First-principles data

Calculations on BFe₄Tm (P6/mmm, hexagonal) with r²SCAN yield a product of resistivity and electron mean free path along the least favourable axis of 23.2 ×10⁻¹⁶ Ω m² and a spin polarization of the current of 56 %.